DFT results

* rock-salt cadmium oxide, chromium incorporated on the cadmium sublattice, dopant: Cr, 25%: PBEsol (remark: doubtful: the moment doesn't fit the electron count, so bands are partly filled on this k-mesh) total spin moment ms of the cell 3.888 μ_B, largest local spin magnetic moment μ_spin 3.419 μ_B